Computed values

HSE06 predicts that Mg4GeSe2S3 (Cm) has a V/N of 19 Å³ per atom.